ordered GeTe0.5S0.5, two-dimensional crystal
functional: PBE
ΔE_mix vs. isostructural 2D GeS and 2D GeTe: 20.02 meV per atom